Calculated properties

N_O + F near the interface of amorphous SiO2 on amorphous InGaZnO4 (6.5 Å into the amorphous InGaZnO4 from interface 1) was studied in HSE06 (remark: one site in one model; a metastable level; the glass itself may hold the carrier; its depth differs with its charge; this method missed its lab check), where its thermodynamic transition level ε(-1/-2) relative to the valence band maximum of amorphous InGaZnO4 equals 1.63 eV.